Computed values

When a neutral As antisite on the Al site (site 4 of 7) in Al7P6As in R3m (56-atom cell, from the pure elements) is calculated with r2SCAN, the formation enthalpy is 3.0 eV.
We ran HSE06 on neutral interstitial O in TiTa5C3 in R3 (36-atom cell, from the pure elements) (remark: doubtful: it includes the strain energy of another functional's geometry) and found that its formation enthalpy is -2.7 eV.
When a neutral Pd antisite on the Zn site (next to 2 Pd and 10 Zn) in PdZn7 in Fm-3m (32-atom cell, Pd-rich) is calculated with MACE-MPA-0 (machine-learned potential), the formation enthalpy is -1.3 eV.
We ran vdW-DF on a neutral Ca antisite on the Au site in CaAu2Ge2 in I4/mmm (25-atom cell, from the pure elements) (remark: doubtful: it includes the strain energy of another functional's geometry) and found that its formation enthalpy is -0.1 eV.
We ran PBEsol on a neutral Ir antisite on the Ni site (site 6 of 7) in IrNi14Ga in Amm2 (48-atom cell, from the pure elements) and found that its formation enthalpy is 0.5 eV.
When a neutral Sr vacancy (site 1 of 2) in Sr3Fe2GaO9 in P-3m1 (45-atom cell, from the pure elements) is calculated with PBEsol, the formation enthalpy is 8.2 eV.
We ran OFR2 on a neutral Pd vacancy (next to 8 Pd, 2 W and 2 Zn) in WPd6Zn in P4/mmm (32-atom cell, from the pure elements) (remark: doubtful: it includes the strain energy of another functional's geometry) and found that its formation enthalpy is 2.0 eV.
When a neutral Al vacancy (next to 3 Al, 12 Co and 1 Ta) in TaNbCo8Al2 in P3m1 (36-atom cell, from the pure elements) is calculated with r2SCAN, the formation enthalpy is 2.7 eV.
When neutral interstitial O in CsRb2IrO4 in I-4m2 (32-atom cell, from the pure elements) is calculated with MACE-MPA-0+D3(BJ) (machine-learned potential), the formation enthalpy is -0.7 eV.
We ran r2SCAN on a neutral Cu vacancy (site 3 of 4) in AgCu3In in P-1 (30-atom cell, from the pure elements) and found that its formation enthalpy is 0.6 eV.
When a neutral Nb-on-Al antisite (next to 4 Al, 2 Nb and 6 Ti) in Ti2NbCo2Al3 in Pmm2 (32-atom cell, from the pure elements) is calculated with PET-OMat-S (machine-learned potential), the formation enthalpy is 0.6 eV.
We ran r2SCAN on a neutral H vacancy in Pd3TlH in Pm-3m (40-atom cell, from the pure elements) and found that its formation enthalpy is 0.4 eV.
We ran HSE06 on a neutral V vacancy (site 1 of 3) in NbV3O8 in Pm (24-atom cell, from the pure elements) (remark: doubtful: it includes the strain energy of another functional's geometry) and found that its formation enthalpy is 5.3 eV.
When a neutral B vacancy (next to 2 B and 8 Fe) in MnFe6CoB4 in Cmm2 (36-atom cell, from the pure elements) is calculated with MACE-MPA-0 (machine-learned potential), the formation enthalpy is 1.6 eV.
When a neutral Nb vacancy in TaNbAs2 in Imm2 (under -2.4% of biaxial strain in the (001) plane ({001} on the underlying tetragonal axes), 36-atom cell, from the pure elements) is calculated with PBEsol, the formation enthalpy is 3.4 eV.
When a neutral Zr-on-Sc antisite (site 3 of 4) in Sc9ZrAl2 in P4/mmm (24-atom cell, from the pure elements) is calculated with rSCAN (remark: doubtful: it includes the strain energy of another functional's geometry), the formation enthalpy is 0.0 eV.
When a neutral Fe antisite on the Cu site (site 1 of 2) in FePtCu2 in I-4m2 (32-atom cell, from the pure elements) is calculated with SevenNet-0 (machine-learned potential), the formation enthalpy is 0.0 eV.
When neutral interstitial Xe in Y5Ge3 in P6_3/mcm (32-atom cell, Ge-rich) is calculated with r2SCAN, the formation enthalpy is 4.2 eV.
We ran LDA on a neutral In vacancy in Sc2InN3 in P2/m (24-atom cell, from the pure elements) (remark: doubtful: it includes the strain energy of another functional's geometry) and found that its formation enthalpy is 5.2 eV.
When a neutral Al-on-As antisite (site 2 of 6) in InGaAl4As6 in P3m1 (48-atom cell, from the pure elements) is calculated with PBEsol (remark: doubtful), the formation enthalpy is 3.3 eV.
We ran PET-OMat-S (machine-learned potential) on a neutral Sr antisite on the Pb site in Sr3PbTe4 in P4/mmm (32-atom cell, from the pure elements) and found that its formation enthalpy is -2.7 eV.
We ran PBEsol on a neutral Te antisite on the Si site in Y4SiPTe2 in P2/m (32-atom cell, from the pure elements) and found that its formation enthalpy is -1.1 eV.
When a neutral Rh vacancy in a sheet of Nb2RhS6 (45-atom cell, from the pure elements) is calculated with PBEsol, the formation enthalpy is 3.1 eV.
We ran BEEF-vdW on a neutral Cu vacancy (site 2 of 3) in Sr2Cu4AsSb3 in P-4m2 (30-atom cell, from the pure elements) (remark: doubtful: it includes the strain energy of another functional's geometry) and found that its formation enthalpy is 0.2 eV.
When a neutral Cd vacancy (site 3 of 7) in Cd7S4Se3 in R3m (42-atom cell, from the pure elements) is calculated with SevenNet-l3i5 (machine-learned potential), the formation enthalpy is 3.2 eV.
When a neutral Cd vacancy (site 2 of 2) in Cd3S2Se in Immm (30-atom cell, from the pure elements) is calculated with HSE06 (remark: doubtful: it includes the strain energy of another functional's geometry), the formation enthalpy is 3.4 eV.
We ran r2SCAN on a neutral Au vacancy (next to 6 Ag, 3 Au and 3 Sn) in Au3Ag4Sn2 in C2/m (36-atom cell, from the pure elements) and found that its formation enthalpy is 0.4 eV.
When a neutral La interstitial in CaLa2Te3 in P-3m1 (24-atom cell, from the pure elements) is calculated with r2SCAN, the formation enthalpy is 3.1 eV.
When a neutral Co antisite on the Ag site in NbCo4Ag in F-43m (24-atom cell, from the pure elements) is calculated with HSE06 (remark: doubtful: it includes the strain energy of another functional's geometry), the formation enthalpy is -1.1 eV.
When a neutral Fe vacancy in BaLa2FeS5 in I4/mcm (36-atom cell, from the pure elements) is calculated with r2SCAN, the formation enthalpy is 0.9 eV.
When neutral interstitial Ar in AlAsSe3 in C2/m (30-atom cell, from the pure elements) is calculated with LDA (remark: doubtful: it includes the strain energy of another functional's geometry), the formation enthalpy is 0.4 eV.
We ran HSE06 on a neutral Pb-on-S antisite (site 1 of 2) in Pb8S4SeTe3 in P-1 (32-atom cell, from the pure elements) (remark: doubtful: it includes the strain energy of another functional's geometry) and found that its formation enthalpy is 2.9 eV.